Simulation summary

We ran r2SCAN-D4/SMD//B3LYP-D4 with no outer waters and a literature proton hydration energy on the aqueous equilibrium [Sr(HSO4)(H2O)7]⁺ ⇌ [Sr(SO4)(H2O)7] + H⁺ (ligand, in any protonation state: sulfate) (remark: the same calculation in ωB97M-V/SMD missed its lab check; the method's mean absolute error on like measurements is 4.0 log units) and found that its pK_a at 25 °C is 1.9.
When the acid dissociation [Au(C2O4)(H2O)2]⁺ ⇌ [Au(C2O4)(OH)(H2O)] + H⁺ in water (ligand, in any protonation state: oxalate) is calculated with ωB97M-V/SMD//B3LYP-D4 with no outer waters and a literature proton hydration energy (remark: this method missed its lab check; the method's mean absolute error on like measurements is 4.1 log units), the pK_a at 25 °C is -9.5 and the standard Gibbs free energy of reaction at 25 °C is -54.2 kJ/mol.
When the deprotonation of [Au(C2H4NO2)(H2O)] to [Au(C2H4NO2)(OH)]⁻ and H⁺ in aqueous solution (ligand, in any protonation state: glycinate) is calculated with ωB97M-V/SMD//B3LYP-D4 with 12 explicit outer waters plus a DLPNO-CCSD(T) correction found without them (remark: the same calculation in ωB97M-V/SMD missed its lab check; the method's mean absolute error on like measurements is 1.9 log units), the pK_a at 25 °C is 5.0.